Simulation summary

monoclinic FeO₄₈P₁₆Sn₄Zn₃ [P2] was studied in r2SCAN (remark: the magnetic order is undecided), where its maximum local moment m_max equals 3.43 μ_B, its magnetization equals 0.05 T and its energy of the lowest non-ferromagnetic order relative to the ferromagnetic state equals 0.0 meV per magnetic atom.
Within r²SCAN+rVV10, tetragonal CdMgTe₄Zn₂ [I4̄2m] is found to have a volume per atom of 31.2 Å^3/atom.